DFT results

We ran r²SCAN+D3(BJ) on Ca4Ag4Te4ICl3 in Cm (remark: doubtful: the cell and its end members may not have kept one structure) and found that its energy of mixing from CaAgTeI and CaAgTeCl in the R-3m structure is 16.00 meV/atom.